Computed values

Calculations on the reaction Ru(PhEt)(chd)* → Ru(cyclo[CH2CHCHCHCHCH])(PhEt)* + H* on Ru(0001) precovered with 5.0 O per nm² (1.59 nm² cell, PhEt: ethylbenzene, chd: 1,3-cyclohexadiene) with harmonic transition-state theory on r²SCAN+rVV10//rev-vdW-DF2 (remark: the same calculation in rev-vdW-DF2 missed its lab check on clean surfaces' barriers; may be too fast, as any rise to the separated fragments isn't counted) yield a log10 of the forward rate constant in s⁻¹ (200 °C) of -2.4, a log10 of the forward rate constant in s⁻¹ (300 °C) of 0.3 and a log10 of the forward rate constant in s⁻¹ (400 °C) of 2.2.
Calculations on the reaction Mo((CH3)3CN)2(C2H5)Cl* → Mo((CH3)3CN)2Cl* + C2H5* on Mo(110) with harmonic transition-state theory on RPBE//rev-vdW-DF2 (remark: a bond is so stretched that an adsorbate may be little more than its pieces; an earlier saddle may be higher) yield a log10 of the forward rate constant in s⁻¹ (200 °C) of 9.6, a log10 of the forward rate constant in s⁻¹ (300 °C) of 10.1 and a log10 of the forward rate constant in s⁻¹ (400 °C) of 10.4.